First-principles data

Compound, Case, Method, Remark, ΔH_298 with respect to the isolated reactants [kJ mol⁻¹]
product complex of the gas-phase ligand exchange Ni(acac)2 + Al(CH3)2Cl → Ni(acac)Cl + Al(acac)(CH3)2, triplet; acac: acetylacetonate, ωB97M-V//ωB97X-D3(BJ), not checked against measurements; a ground state's spin is unsure, -152.4